| Crystal | Symmetry | Functional | DOS near E$_{F}$ (about ±0.4 eV) [states/eV per atom] | DOS spin polarization near E$_{F}$ [%] | Maximum local spin moment [μ_B] |
|---|---|---|---|---|---|
| cubic TaNbCoAl | No. 216 | DFT-PBEsol | 1.256 | -18.92 | 0.531 |